DFT results

r2SCAN meta-GGA gives GaFe₅(100) (Cmmm, No. 65) (7.8 Å film) a surface energy of 2.23 J/m².

r2SCAN meta-GGA gives AgTi₃(100) (P4/nmm, No. 129) (5.7 Å film) (remark: doubtful: the cells may differ in a second way, such as a distortion that only some of them made, so their differences needn't come from the stated change) a surface energy of 1.82 J/m².

HSE06 hybrid DFT predicts that CuRh₃(11-20) (R-3m, No. 166) (4.0 Å film) (remark: doubtful: it includes the strain energy of another functional's geometry) has a surface energy of 2.19 J/m².

DFT-LDA gives ScGe₃(001) (Cmcm, No. 63) (5.7 Å film) (remark: doubtful: it includes the strain energy of another functional's geometry) a surface energy of 1.36 J/m².